{"compound": "bare Cu(111)", "system": "band of the Mo-C stretch of C bonded to Mo and O (one mode per cell) at the reacting site after the step Mo(CO)6 → Mo(CO)5* + CO*, 0.9 nm² cell", "method": "r2SCAN+rVV10", "remark": "not checked against measurements; the product may have lower forms", "infrared intensity (per cell, field normal to the surface) [km/mol]": 0.3}
{"compound": "hydroxylated β-Ga2O3(010) at a terminal OH coverage of 5.8 nm⁻² and a bridging OH coverage of 5.8 nm⁻²", "system": "surface Ga atom (bonded to 5 O, and to O of the adsorbate; 1.8 Å below the adsorbate-free surface's top heavy atom) beside the adsorbed product of the step O-GaMe2* + O3 → O-GaMe(OOOMe)* (earlier: GaMe3 binds at O-H and loses Me as CH4), coverage 0.73 per nm²", "method": "r2SCAN+rVV10", "remark": "the product may have lower forms", "shortest bond length Ga-O [Å]": 1.89, "longest bond length Ga-O [Å]": 2.11, "bond length Ga-O (to the adsorbate) [Å]": 2.10}
{"compound": "reaction Co(Me-amd)2(g) + 3/2 chd(g) → Co(s) + 13/2 C2H4(g) + 4 HCN(g)", "system": "Me-amd: N,N'-dimethylacetamidinate, chd: 1,3-cyclohexadiene", "method": "rev-vdW-DF2", "remark": "this method missed its lab check, putting depositions too far uphill", "electronic reaction energy [eV]": 7.68, "reaction free energy with each gas at 1 bar (200 °C) [eV]": 0.91, "reaction free energy with each gas at 1 bar (300 °C) [eV]": -0.34, "reaction free energy with each gas at 1 bar (400 °C) [eV]": -1.59}
{"compound": "fluorinated m-HfO2(001) with 7.6 bridging F/nm²", "system": "Si atom (bonded to 3 H and Si; 2.7 Å above the adsorbate-free surface's top heavy atom) of intact adsorbed Si2H6, coverage 0.95 per nm²", "method": "HSE06 ΔSCF on r2SCAN+rVV10 geometries", "remark": "not checked against measurements; one of several forms of this termination; the surface is metastable, as it has a lower form", "core-level Si 2p3/2 binding-energy shift (relative to Si bonded to 3 H and Si in gaseous Si2H6) [eV]": -0.51}
{"compound": "Rh(100) slab with adsorbed atomic C", "method": "r2SCAN+rVV10//rev-vdW-DF2", "remark": "the same calculation in rev-vdW-DF2 missed its lab check", "formation energy (against CH4(g) and H2(g)) [eV]": 0.63}
{"compound": "niobium disilicide (NbSi2)", "space_group": "P6222", "system": "magnesium interstitial migration", "method": "RPBE on r2SCAN geometries", "remark": "not checked against measurements", "migration barrier (along [001]) [eV]": 0.93, "migration barrier (in all three dimensions) [eV]": 1.14, "solution energy at the highest saddle (against bulk Mg) [eV]": 5.34}
{"compound": "bare Ru(0001)", "system": "band of the symmetric N-C stretch of CH3 bonded to N (4 modes per cell) at the reacting site after the step Ti(NMe2)4 → Ti(NMe2)3* + NMe2*, 1.0 nm² cell", "method": "PBEsol", "remark": "not checked against measurements; the product may have lower forms", "infrared intensity (per cell, field normal to the surface) [km/mol]": 38}
{"compound": "antiparallel bilayer of CdI2-type ZnCl2 on HfS2 sliding from AbC AcB to AbC BaC stacking", "system": "sites lettered from the bottom, anions in capitals, strained to a common lattice", "method": "r2SCAN+rVV10", "remark": "not checked against measurements", "sliding barrier (out of AbC AcB stacking) [meV per unit cell]": 15.01, "sliding barrier per area (out of AbC AcB stacking) [meV/Å²]": 1.346, "sliding barrier (out of AbC BaC stacking) [meV per unit cell]": 7.58}